compound  space group  method  remark  result
hafnium bismuth antimonide (HfBi2Sb)  Cmc21  r2SCAN meta-GGA  -  cell volume per atom 26.8 Å3/atom
tungsten vanadium chromium nitride (W2VCr2N5)  R3m  MS1  doubtful  density of electronic states g(E) within roughly 0.2 eV on either side of the Fermi level 0.385 states/eV per atom; spin polarization around the Fermi energy -23.09 %; largest atomic spin magnetic moment 2.675 μB